First-principles data

1. CrOBr, sheet, +1.5% biaxial strain in its plane: DFT-PBEsol net magnetization 1.00 μ_B/atom